Calculated properties

Calculations on an O atom (bonded to 3 Ga; to 4 Ga without the defect; 2.79 Å from the defect) at interstitial H (charge +1; as a hydroxyl; nearest metals Ga at 2.5 Å, Ga at 2.7 Å, Ga at 2.8 Å, Ga at 2.8 Å and Ga at 2.8 Å) in amorphous Ga2O3 with r2SCAN (remark: not checked against measurements; a learned potential made the glass; without the cell's charged background, about 0.2 eV higher per unit of positive charge; with the core hole its sign may differ) yield a ΔE$_B$(O 1s, initial state) with respect to the pristine-film O average of 0.22 eV and a ΔE$_B$(O 1s, initial state) with respect to the same site in the defect-free cell of 0.18 eV.
Calculations on an O atom (bonded to 1 In and 2 Ga; 2.84 Å from the defect) at an O vacancy (charge +2; the missing O was bonded to 2 In, 1 Ga and 1 Zn; nearest metals In at 2.0 Å, Zn at 2.1 Å, Ga at 2.3 Å, In at 2.8 Å and In at 2.8 Å) in InGaZnO$_4$ (amorphous, quench rate = 3 K/ps) with r2SCAN (remark: not checked against measurements; a learned potential made the glass; includes a lasting rearrangement of the glass; without the cell's charged background, about 0.2 eV higher per unit of positive charge; with the core hole its sign may differ) yield a ΔE$_B$(O 1s, initial state) with respect to the pristine-film O average of 0.47 eV and a ΔE$_B$(O 1s, initial state) with respect to the same site in the defect-free cell of 0.33 eV.